Computed values

Ir2WTe6 (P-1); r²SCAN+rVV10; atomic volume: 26 A^3/atom